Calculated properties

Q: What does DFT (r2SCAN) give for ordered Mg0.25Hg0.75Se0.75Te0.25 [P3m1] (under biaxial strain of -1.5% in the (11-20) plane)?
A: The average volume per atom is 29.9 Å^3/atom.

Task: estimate the HSE06+D3(BJ) result for SnSeTe [P1].
Answer: calculated minimum vertical band gap 0.708 eV

Q: What does hybrid DFT (HSE06) give for Ti3S4Te2 [P-3m1]?
A: The calculated electronic band gap is 0.00 eV.

Q: What does DFT (r2SCAN) give for SrCu2Se4 [I41/a] (+3.6% biaxial strain in the (001) plane, other dimensions held)?
A: The ΔE vs. the undeformed cell is 16.70 meV per atom and the mean in-plane stress σ∥ (positive = tensile) is 2.848 GPa.

Task: estimate the DFT (PBEsol) result for Ti5Zr [Amm2].
Answer: enthalpy of formation 0.03 eV atom⁻¹

Q: What does optPBE-vdW give for Hf2MoTiO8 [C222]?
A: The calculated electronic band gap is 0.00 eV.

Task: estimate the hybrid DFT (HSE06) result for CsHg [Pm-3m].
Answer: transverse elastic wave velocity in the polycrystal 0.717 km/s and θD^el 63.60 K

Task: estimate the mBEEF result for YSc2InC [P4/mmm].
Answer: average volume per atom 20.6 Å^3/atom